compound  case  theory  remark  result
Ni substituting for Al at the Σ5 (310)[001] symmetric tilt grain boundary in CsCl-type RuAl  3.55 solute atoms per nm²  r²SCAN + Landauer transport  this method missed its lab check on pure metals' clean boundaries; what a magnetic solute adds depends strongly on the functional; the functionals differ on the solute's moment; may not be converged  solute contribution to the specific grain boundary resistance 0.15 fΩ m²; area-specific resistance 2.54 fΩ m²; mean reflection coefficient for electrons 76.8 %; Landauer–Büttiker conductance per unit area 0.3023 ×10¹⁵ S/m²
asymmetric CSL boundary of fcc Rh with an C interstitial, Σ75, 52.2°, (3 -4 0)/(2 -11 10)  number 3 of 141 candidate sites, most stable first, ranked by a machine-learned force field, solute areal density 0.92 nm⁻²  LAK + Landauer transport  the same calculation in r2SCAN missed its lab check on pure metals' clean boundaries  solute contribution to the specific grain boundary resistance 0.015 fΩ m²; area-specific resistance 0.418 fΩ m²; average electron reflection coefficient, incident from the (3 -4 0) grain 49.7 %; average electron reflection coefficient, incident from the (2 -11 10) grain 49.2 %; Landauer–Büttiker conductance per unit area 1.184 ×10¹⁵ S/m²